{"compound": "fcc Fe", "space_group": "Fm-3m", "system": "-0.5% uniaxial strain along [110]", "method": "LDA", "density of states within about 0.2 eV of the Fermi level [states/eV per atom]": 1.303, "mean Fermi velocity [10⁵ m/s]": 3.181, "spin polarisation near the Fermi level [%]": -14.74, "largest spin moment on one atom [μB]": 2.330, "expt.": "unstrained Fe (γ, Fm-3m): ordered moment = 0.7 μB (for Fe, neutron diffraction)"}
{"compound": "rhombohedral HISTi", "space_group": "R3m", "method": "mBJ", "onset of strong absorption (10 per μm) [eV]": 1.701, "reflectance at 589 nm [%]": 36.23, "refractive index at 589 nm": 3.910, "extinction coefficient at 589 nm": 0.644, "refractive index at 193 nm": 1.535, "extinction coefficient at 193 nm": 1.338}
{"compound": "tetragonal AlCu2Ga5Ir2Ni2", "space_group": "I4mm", "system": "at 8 GPa", "method": "r2SCAN", "lattice constant a [Å]": 4.180, "lattice constant c [Å]": 17.11, "density [g/cm³]": 11.16, "mean distance to the nearest neighbour [Å]": 2.507, "shortest distance from Ni to its first shell of neighbours [Å]": 2.466, "longest distance from Ni to its first shell of neighbours [Å]": 2.955}
{"compound": "orthorhombic Cu2SnTe3", "space_group": "Cmc21", "system": "-1% biaxial strain in the (001) plane", "method": "HSE06", "remark": "doubtful", "calculated smallest direct gap [eV]": 0.451}
{"compound": "Pr2Zr2O5S2", "space_group": "I4/mmm", "method": "r2SCAN", "largest spin moment on one atom [μB]": 1.852}
{"compound": "tetragonal AlHg2LiSe4", "space_group": "I-4", "method": "PBEsol", "volume [Å³/atom]": 25.5}
{"compound": "tetragonal CIn2S", "space_group": "I-42d", "system": "+4.5% uniaxial strain along [110], other dimensions held", "method": "GLLB-SC", "hole mass (harmonic mean over directions) [m_e]": 0.191}
{"compound": "orthorhombic CoTa3W2", "space_group": "Cmmm", "method": "BEEF-vdW", "net moment [μB/atom]": 0.16}
{"compound": "ScHfAl4", "space_group": "F-43m", "method": "PET-OMAD-S (machine-learned potential)", "longitudinal speed of sound in a polycrystal [km/s]": 6.106, "transverse speed of sound in a polycrystal [km/s]": 3.750, "elastic Debye temperature [K]": 476.7}
{"compound": "orthorhombic GeSi2TaW2", "space_group": "Amm2", "system": "on the lattice of HfGeW2Si2", "method": "r2SCAN", "density of states within about 0.2 eV of the Fermi level [states/eV per atom]": 0.518}
{"compound": "trigonal C4SiTa2Zr", "space_group": "P3m1", "method": "LAK", "calculated band gap [eV]": 0.00}
{"compound": "CaHf2Pt3", "space_group": "P4/mmm", "method": "N12", "density of states within about 0.2 eV of the Fermi level [states/eV per atom]": 0.605}
{"compound": "tetragonal Al2CoCu2PtZr2", "space_group": "P-4m2", "method": "PBEsol", "energy of formation [eV/atom]": -0.58}
{"compound": "rhombohedral C3N4Ti5Zr2", "space_group": "R3m", "method": "r2SCAN", "volume [Å³/atom]": 10.6}
{"compound": "tetragonal InNSc2Y", "space_group": "P4/mmm", "system": "+3% biaxial strain in the (100) plane", "method": "HSE06", "density of states within about 0.2 eV of the Fermi level [states/eV per atom]": 0.426}
{"compound": "orthorhombic Hg2MgSeTe3Zn", "space_group": "Pmm2", "method": "vdW-DF2", "remark": "doubtful: the gap is so narrow that the bands may be crossed or inverted", "calculated band gap [eV]": 0.08}